DFT results

Task: estimate the r2SCAN+rVV10 shifted to the HSE06 gap result for CsHgGa2I8 (No. 147).
Answer: ideal solar conversion efficiency of a 0.5 micron thick PV cell without phonon-assisted absorption 5.6 %

Q: What does r2SCAN shifted to the HSE06 gap give for BaAgCuF6 (No. 149)?
A: The ideal solar conversion efficiency of a 0.5 micron thick PV cell without phonon-assisted absorption is 17.3 %.